DFT results

Bi2SeTe2, 2D sheet by HSEsol => VBM depth below vacuum 5.85 eV
Ta-W compound TaW in Cmme, orthorhombic by GGA-PBE (remark: without LO-TO splitting) => highest Γ-point phonon frequency 193 cm-1
Ni2Ge (dinickel germanide) in Pnma, orthorhombic, -2.25% biaxial strain in the (001) plane, other dimensions held by GGA-PBE => electronic DOS in a window of about ±0.4 eV centered on the Fermi energy 0.474 states/eV per atom, E_strained − E_unstrained 15.39 meV per atom, mean in-plane stress σ∥ (positive = tensile) -9.142 GPa
Cr-Fe-Ni-Zn compound CrFeNiZn in P4mm, tetragonal by optB86b-vdW => formation energy 0.25 eV per atom
tin strontium titanium oxide (SnSrTi2O6) in P4mm, tetragonal by GGA-PBEsol => theoretical electronic band gap 1.24 eV
GeSi3O8 in C2/m by DFT-LDA (remark: doubtful: it includes the strain energy of another functional's geometry) => formation energy -2.88 eV per atom
InGaSSe, sheet by vdW-DF-cx (remark: doubtful) => CBM depth below vacuum 4.85 eV
ordered Ta0.25Nb0.75N in Pm, monoclinic, -1% uniaxial strain along [010] by GGA-PBE => a-axis lattice constant 5.676 Å, b 3.192 Å, cell parameter along the c axis 5.752 Å, density 8.218 g cm⁻³, mean nearest-neighbour distance 2.052 Å